Calculated properties

r²SCAN predicts that an O vacancy in the near-interface region of the SiO2/4H-SiC stack with polar interfaces, model 3 (depth 3.8 Å in a-SiO2 from interface 1, on Si-face 4H-SiC (0001), site with 2 Si bonds) (remark: one site in one model; includes a wider rearrangement of the stack; the carrier is trapped on other atoms nearby; its rebonding leaves an atom further out short of a bond; not converged with the cell's size; the same calculation in HSE06 missed its lab check) has an effective correlation energy U for defect charge q = +1 of -0.97 eV.